CuPtLa2Ge4(010) (space group Amm2), 8.7 Å film / r2SCAN / mean nearest-neighbor separation 2.610 angstrom / height difference between the highest and lowest nuclei in the film 7.123 angstrom / closest atom–atom distance 2.393 angstrom
Al2SrSe2Te2 (space group Cccm), neutral strontium vacancy defect, 28-atom cell / r2SCAN (remark: doubtful: the moment doesn't fit the electron count, so bands are partly filled on this k-mesh) / calculated widest band gap in the vicinity of the Fermi level 2.163 eV / calculated energy gap between occupied and unoccupied states 0.000 eV
FeCo2Ga (space group Fm-3m), Cd substituting for Fe, 1 in 8 / PET-OMat-S (machine-learned potential) / substitution energy 1.61 eV
Cu2BeGeSe4 (space group I-42m) / v2-sregTM / DOS near EF (about ±0.4 eV) 0.133 states/eV per atom
ZnSiO3 (space group Ibam) / HSE06 / calculated widest band gap in the vicinity of the Fermi level 5.378 eV / calculated energy gap between occupied and unoccupied states 5.378 eV
Fe13Ir3 (space group P4/mmm) / PET-OMat-S (machine-learned potential) / bulk modulus B0 163 GPa
Y2Ge5(100) (space group Pmmn), 3.9 Å film / r2SCAN+rVV10 (remark: doubtful: it includes the strain energy of another functional's geometry) / surface energy 1.01 J m⁻²
Zr6SiSb2 (space group P31m), niobium dopant on a zirconium site (12-fold site), 1 in 18 / PET-OMat-S (machine-learned potential) / substitution energy 0.44 eV
MoTa2N3(11-20) (space group P-6m2), 7.3 Å film / HSE06 / vacuum work function 4.67 eV
V2Ta3S8 (space group C2/m) / r2SCAN / magnetization M 0.24 Bohr magnetons per atom
Cu3Rh(100) (space group I4/mmm), 3.7 Å film / HSE06 / calculated bandgap energy 0.00 eV
MnIrO4 (space group I41md) / HLE17 (remark: doubtful: the moment doesn't fit the electron count, so bands are partly filled on this k-mesh) / largest on-site spin moment 3.095 μB
Mg2CdSe2Te (space group Cmc21) / PBEsol+D3 / harmonic average of the effective mass of holes over crystal directions 0.430 mₑ
TiCs2F4Cl2 (space group C2/m) / r2SCAN (remark: doubtful: it includes the strain energy of another functional's geometry) / ΔHf -3.06 eV per atom
PtCoWTiSi4 (space group Cm) / PBEsol / DOS near EF (about ±0.4 eV) 0.533 states/eV per atom
Zr4Co7Ge6 (space group Im-3m), neutral Zr vacancy, 34-atom cell, from the pure elements / LDA / ΔEf 3.73 eV
PtCa2Si (space group R3m), aluminum dopant on a platinum site, 1 in 7 / r2SCAN / DOS near EF (about ±0.4 eV) 0.597 states/eV per atom
Zn3YCa2 (space group P4/mmm) / PET-OMAD-S (machine-learned potential) (remark: without LO-TO splitting) / highest-frequency Γ mode without LO–TO splitting 180 cm⁻¹
CrRu5Al4 (space group P4/mmm), (110) surface, 8.4 Å film / r2SCAN / magnetization M 0.22 Bohr magnetons per atom
InPt3 (space group C2/m), neutral hydrogen in an interstitial position, 32-atom cell / BLYP / DOS near EF (about ±0.4 eV) 0.567 states/eV per atom
CdCa2O3(001) (space group Immm), 20.0 Å film / HSE06 / electron affinity (EA) 1.46 eV
ZnRh2Nb (space group I4/mmm) / HISS / calculated bandgap energy 0.00 eV
In5AgAu3 (space group I-4m2) / PET-OMat-S (machine-learned potential) (remark: without LO-TO splitting) / highest-frequency Γ mode without LO–TO splitting 142 cm⁻¹
AuFeSb4(001) (space group P21/c), 12.9 Å film / PBEsol / mean nearest-neighbor separation 2.531 angstrom / height difference between the highest and lowest nuclei in the film 10.59 angstrom / closest atom–atom distance 2.400 angstrom